monoclinic gallia, sodium on the gallium site (Na$_{Ga}$), charge -2, at a 6-fold site of Ga, Cs symmetry, atom: the defect's Na, with 6 O as neighbours by RPBE at r2SCAN's lattice => single-atom (Einstein) wavenumber (stiffest axis, with all other atoms held, 80-site cell, one k-point) 359 cm-1